{"compound": "gaseous Hf(NiPr2)(OMe)3⁻", "system": "doublet, anion of: (diisopropylamido)trimethoxohafnium", "method": "ωB97X-D3(BJ)", "remark": "the ion is at best metastable", "r(Hf-N) [Å]": 2.113, "shortest centre–ligand Hf–O bond distance [Å]": 1.985, "longest centre–ligand distance r_max(Hf–O) [Å]": 2.000, "minimum bond angle θ(N–Hf–O) [deg]": 96, "widest N–Hf–O angle [deg]": 117, "minimum bond angle θ(O–Hf–O) [deg]": 93}